{"compound": "substitutional Si on the C site near the SiO2/4H-SiC(11-20) interface", "system": "site coordinated to 4 Si in the 4H-SiC layer, at a distance of 6.8 Å from interface 1", "method": "HSE06", "remark": "one site in one model; this method missed its lab check", "vertical level above valence band of 4H-SiC (charge +1 to 0) [eV]": 0.64, "relaxation energy after the vertical transition (charge +1 to 0) [eV]": 0.38, "vertical level above valence band of 4H-SiC (charge 0 to +1) [eV]": -0.03, "relaxation energy after the vertical transition (charge 0 to +1) [eV]": 0.30, "mass-weighted displacement ΔQ between the charge states (+1/0) [amu^½ Å]": 0.9}